r2SCAN+U predicts that LuCuO3 (#2) has a mass density of 8.03 g/cm3. r2SCAN+rVV10 predicts that ArSe2 (#4) has a V/N of 30.8 Å³/atom. r²SCAN predicts that Mg2InC (#156) has a net spin moment of 0.00 Bohr magnetons per atom. r²SCAN gives a (211)-oriented PdGaAl surface (#216) a surface energy per unit area of 1.10 J m-2. r²SCAN predicts that Cu20Be6Si (#225) (along: 1 0 0) has a [100] ideal tensile strength of 21.3 GPa and a critical tensile strain εc at peak stress of 21 %. r²SCAN predicts that Sc2Ta2N (#129) (remark: the magnetic order is undecided) has a net spin moment of 0.05 Bohr magnetons per atom. r2SCAN+U gives V4O5 (#87) a net spin moment of 0.00 Bohr magnetons per atom. r²SCAN gives CsMgMnSb2 (P42/mmc) a formation energy from the elements of -0.51 eV/atom. LDA against the same structure relaxed again gives willemite-II Si3N4 (compare: structure) a relative energy ΔE_LDA with respect to the trial's reported lower-energy structure of 79 meV atom⁻¹. r2SCAN+rVV10 gives Ta2Te5 (#25) a V/N of 27.6 Å³/atom. PBEsol+DMFT at 600 K with a fixed double counting gives Ca3YTiNb3O12 (#7) (double counting: fixed, bands: pbesol, kelvin: 600) a share of the density of states projected onto magnetic ions at the poorer gap edge in dynamical mean-field theory (0 if there is no gap or a wide band sets it) of 0.00 %. PBEsol+DMFT at 600 K with a fixed double counting, paramagnetic predicts that V2Fe2C (#129) (double counting: fixed, bands: pbesol, kelvin: 600) has a DMFT bandgap Eg in the PM phase of 0.0 eV, a largest long-lived local moment of the paramagnet along a single axis from dynamical mean-field theory of 1.46 μB and a max. local √⟨m_z²⟩ (DMFT) of 2.18 μB.